Calculated properties

S (#145), Li at a substitutional site (Li_S) (site 2 of 2), 1 in every 27 substituted; PBEsol; calculated widest gap near the Fermi level: 0.847 eV; calculated gap between filled and empty levels: 0.112 eV [expt.: undoped S (native sulfur, Fddd): band gap = 2.6 eV (approximate)]